| crystal | space group | system | theory | remark | valence band maximum below the vacuum level [eV] | observed |
|---|---|---|---|---|---|---|
| In2GaPSb2 | I-4m2 | (100) surface, 4.4 Å film | r2SCAN+SOC | - | 4.88 | - |
| As2CsKZn2(11-20) surface | P-3m1 | 4.2-Å-thick slab | PBEsol | - | 3.15 | - |
| CdS4Zn3(010) surface | Cm | 7.7-Å-thick slab | LDA | - | 6.21 | - |
| As4GaIn4Sb(010) surface | Cm | 4.3-Å-thick slab | PBEsol | - | 5.05 | - |
| Br3Rb2Tl(010) surface | Immm | 10.1-Å-thick slab | AM05 | - | 5.20 | - |
| NbO4Rh(010) surface | P2/c | 5.7-Å-thick slab | BEEF-vdW | - | 7.01 | - |
| Ga2Al3P5 | R3m | (11-20) surface, 3.9 Å film | r²SCAN | - | 6.12 | - |
| S3Ta2(110) surface | P2_1/m | 11.4-Å-thick slab | r²SCAN | - | 3.43 | - |
| Mg2HgZn2Te5 | Imm2 | (100) surface, 6.7 Å film | HSE06 | - | 5.82 | - |
| SrHN | Pnma | (010) surface, 3.9 Å film | HSE12 | - | 3.81 | - |
| CdZn2SeTe2 | I-4m2 | (100) surface, 4.3 Å film | HSEsol | - | 5.80 | - |
| CuOSSc(100) surface | P4/nmm | 3.6-Å-thick slab | LDA | - | 4.93 | - |
| copper antimony disulfide(110) surface | C2/c | 4.9-Å-thick slab | HSE06 | doubtful: this k-mesh is coarse for a metal | 5.47 | CuSbS2 (Pnma): ionisation energy 4.98 eV (XPS) |
| CdSe3Zn2 | P2_1/m | ultrathin sheet, 1 layer thick | HSE06+D3 | - | 6.64 | - |
| CoGeTe | Pbca | (001) surface, 16.5 Å film | r²SCAN | - | 5.06 | - |
| SeSn4Te3(110) surface | P2/c | 11.1-Å-thick slab | PBEsol | - | 4.15 | - |